WMo₃S₆Te₂ [P3m1, trigonal], Fe-for-Mo substitution (site 3 of 3), 16.7% Fe substitution; rVV10 (remark: doubtful: the moment doesn't fit the electron count, so bands are partly filled on this k-mesh); theoretical energy gap between occupied and unoccupied states 0.000 eV
2H-CuAlO2 [P63/mmc], Ta substituting for Cu, 25% Ta; DFT-PBEsol; theoretical energy gap between occupied and unoccupied states 0.000 eV
ZrAuGa [Pnma, orthorhombic], Zn-for-Ga substitution, 1 out of 8; r2SCAN+rVV10; theoretical energy gap between occupied and unoccupied states 0.000 eV
graphite (C) [P63/mmc], Cl substituting for C (site 1 of 2), 1 in 48; hybrid DFT (HSE06); theoretical energy gap between occupied and unoccupied states 0.000 eV
ZrPdGe [Pnma, orthorhombic], Ti-for-Zr substitution, 25% Ti substitution; DFT-PBEsol; theoretical energy gap between occupied and unoccupied states 0.000 eV
TiSn2PtSe8 [P3m1]; DFT (LDA); theoretical energy gap between occupied and unoccupied states 0.000 eV
Sn₂Si₅Ge₇ [P1, triclinic], neutral Ge vacancy defect (site 7 of 7), supercell of 28 atoms; r2SCAN+rVV10; theoretical energy gap between occupied and unoccupied states 0.000 eV
SnS2 [Fd-3m], Au substituting for Sn, 25% Au; AM05; theoretical energy gap between occupied and unoccupied states 0.000 eV
CaF₂ [P-62m, hexagonal], neutral H interstitial, supercell of 27 atoms; N12-SX; theoretical energy gap between occupied and unoccupied states 3.492 eV; total spin moment ms of the cell 1 Bohr magnetons; max. atomic spin moment ms 0.317 Bohr magnetons
Pb₂Sn₄S₃Se₃ [P3m1, trigonal], Al-for-Sn substitution (site 4 of 4), 1 out of 12; SOGGA; theoretical energy gap between occupied and unoccupied states 0.000 eV
Na₂Li₂RuO₄ [C2/m, monoclinic]; optPBE-vdW (remark: not the ground state); theoretical energy gap between occupied and unoccupied states 0.238 eV
γ-Li₃PS₄, neutral P-on-S antisite defect (site 1 of 3), supercell of 32 atoms; PBE0; theoretical energy gap between occupied and unoccupied states 2.404 eV; total spin moment ms of the cell 1 Bohr magnetons; max. atomic spin moment ms 0.356 Bohr magnetons
SrCaZn₂As₃ [P-1, triclinic], neutral As vacancy defect (7-fold site), supercell of 28 atoms; GAM; theoretical energy gap between occupied and unoccupied states 0.000 eV
Cu₂SiS₃ [Cmc2₁, orthorhombic], vanadium-for-Si substitution, 1 out of 6; TPSSh; theoretical energy gap between occupied and unoccupied states 0.910 eV; total spin moment ms of the cell 1 Bohr magnetons; max. atomic spin moment ms 1.159 Bohr magnetons
InGaPSb [P3m1, trigonal], Sn-for-P substitution, 1 out of 9; optB86b-vdW; theoretical energy gap between occupied and unoccupied states 0.000 eV
Hg₂Zn₃Se₅ [Cm, monoclinic]; PBEsol+SOC; theoretical energy gap between occupied and unoccupied states 0.000 eV
TaTe₄ [P4/mcc, tetragonal], W-for-Ta substitution, 1 out of 8; DFT (r2SCAN); theoretical energy gap between occupied and unoccupied states 0.000 eV
In2GaPAs2 [P1], neutral Ga-on-In antisite (site 2 of 3), 36-atom cell; DFT (LDA); theoretical energy gap between occupied and unoccupied states 0.000 eV
RbScHgF₆ [P312, trigonal], O-for-F substitution, 2.78% O substitution; DFT (LDA); theoretical energy gap between occupied and unoccupied states 0.236 eV
hexagonal LiO [P6₃/mmc, hexagonal], Ge-for-Li substitution (site 2 of 2), 1 out of 16; HISS; theoretical energy gap between occupied and unoccupied states 2.693 eV; total spin moment ms of the cell 3 Bohr magnetons; max. atomic spin moment ms 0.472 Bohr magnetons
antiperovskite Ti₃InN, O-for-N substitution, 1 out of 8; hybrid DFT (HSE06); theoretical energy gap between occupied and unoccupied states 0.000 eV
Sr3CaIrO6 [R-3c], S substituting for O, 1 in 24; HISS; theoretical energy gap between occupied and unoccupied states 2.221 eV; total spin moment ms of the cell 4 Bohr magnetons; max. atomic spin moment ms 0.640 Bohr magnetons
CrAl [Pnma, orthorhombic], neutral Al-on-Cr antisite defect (next to 10 Al and 4 Cr), supercell of 32 atoms; MN12-SX (remark: doubtful: the moment doesn't fit the electron count, so bands are partly filled on this k-mesh); theoretical energy gap between occupied and unoccupied states 0.000 eV; total spin moment ms of the cell 2 Bohr magnetons; max. atomic spin moment ms 3.138 Bohr magnetons
MnTe2S6 [C2/m], neutral Te interstitial, 27-atom cell; DFT (LDA) (remark: doubtful: the moment doesn't fit the electron count, so bands are partly filled on this k-mesh); theoretical energy gap between occupied and unoccupied states 0.000 eV